r2SCAN gives CoAg (P3m1) an electronic density of states near the Fermi level (within about 0.2 eV) of 0.565 states/eV per atom, a Fermi velocity averaged over the Fermi surface of 4.848 10⁵ m/s, a degree of spin polarisation around E$_{F}$ of -52.90 % and a max. atomic spin moment m$_{s}$ of 2.016 Bohr magnetons.